First-principles data

HSE predicts that an In atom (bonded to 1 H at 1.92 Å and 5 O at 2.06 to 2.40 Å; bonded to the added H; 6.3 Å into the amorphous InGaZnO4 from the interface) at an O vacancy with added 2 H (charge +2; 6.8 Å into the amorphous InGaZnO4 from the interface) in a stack of amorphous Al2O3 on amorphous InGaZnO4 (remark: one small model of the interface; includes a wider rearrangement of the stack; atoms move off their sites) has a ground-state intrinsic atomic orbital charge q_IAO of In of 1.12 e. HSE gives an In atom (bonded to 4 O at 2.07 to 2.25 Å and 1 N at 2.09 Å; bonded to the added N; 1.6 Å into the amorphous InGaZnO4 from the interface) at an O vacancy with 2 N in place of 2 O beside it (charge 0; 1.3 Å into the amorphous InGaZnO4 from the interface) in a stack of a-SiO2/a-InGaZnO4 stack (model 2) (remark: one small model of the interface; includes a wider rearrangement of the stack; atoms move off their sites) a ground-state intrinsic atomic orbital charge q_IAO of In of 1.16 e. HSE predicts that an In atom (bonded to 6 O at 1.99 to 2.46 Å; 3.6 Å from the defect's centre; 6.6 Å into the amorphous In3GaZn2O8 from the other interface) at an O vacancy (charge +2; 6.8 Å into the amorphous In3GaZn2O8 from the interface) in a stack of a-Al2O3 on a-In3GaZn2O8 (remark: one small model of the interface; includes a wider rearrangement of the stack; an unsure alignment) has a ground-state intrinsic atomic orbital charge q_IAO of In of 1.19 e.